Compound  Space group  Method  Electron band mass [m₀]
Ti2O(PO4)2  P-1  r²SCAN  20.00
VO2(IO3)  No. 9  r2SCAN+rVV10  1.70
Cs2BeF4  No. 62  r²SCAN  0.47
Sr2MnZrO6  Fm-3m  r2SCAN+U  0.55
Rb2PdSe16  No. 117  r2SCAN+rVV10  0.71
Cs2CdPdCl6  I4/mmm  r2SCAN+rVV10  0.96
Au(BF4)F  P4/n  r²SCAN  2.60
Mn13Cr3O32  No. 12  r2SCAN+U  8.30
BaCaSnSb2  No. 36  r2SCAN+rVV10  0.42
C3H10N2O3  No. 14  r2SCAN+rVV10  1.30
Sn3(P2O7)2  No. 2  r2SCAN+rVV10  2.00
Ge2OBr2  No. 12  r2SCAN+rVV10  0.70